{"compound": "H-terminated Si(001)-(2×1)", "system": "reaction GeCl2(g) + H* → GeHCl2* (insertion in a surface bond) at a surface Ge atom next to Ge, lateral cell size 2.36 nm²", "method": "r2SCAN+rVV10", "Ge-Ge distance at the transition state (a bond that the reaction forms) [Å]": 2.56, "saddle-point distance R(Ge···H) of the bond formed in the reaction [angstrom]": 1.71, "TS bond length of the scissile Ge-H bond [angstrom]": 1.97, "transition-state ν_imag (lower bound) [cm⁻¹]": 244}